First-principles data

We ran r2SCAN on oxygen vacancy in amorphous In–Ga–Zn–O (In:Ga:Zn = 1:4:1) (174-atom sample no. 4) (remark: a learned potential made the glass; not checked against measurements; the RPA puts such levels lower in energy) and found that its transition level below conduction band (+2/0, between each charge's most stable site) is -0.03 eV. We ran HISS on N on O's site in amorphous In-Ga-Zn oxide (In:Ga:Zn = 2:3:1) (at an O site originally bonded to Ga at 1.83 Å, In at 2.01 Å, In at 2.33 Å) (remark: a learned potential made the glass; not checked against measurements, and a related check on crystals missed; one site in one model) and found that its transition level below conduction band (+1/-1) is 1.53 eV and its transition level above valence band (+1/-1) is 2.25 eV. We ran r2SCAN on the Cl-for-O substitution in amorphous In-Zn oxide with 1 In to every 3 Zn (at an O site originally bonded to Zn at 1.98 Å, Zn at 2.03 Å, Zn at 2.04 Å, In at 2.06 Å) (remark: a learned potential made the glass; not checked against measurements; one site in one model; the ion has left its site, so it's more like an interstitial near a neutral vacancy; in a larger cell the conduction band may take its electrons) and found that its transition level below conduction band (+1/-1) is -0.83 eV. When oxygen vacancy in amorphous In–Ga–Zn–O (In:Ga:Zn = 3:2:1) (mean over samples) is calculated with DD-PBE0 (remark: a learned potential made the glass; not checked against measurements), the transition level below conduction band (+2/0, between each charge's most stable site) is 0.16 eV.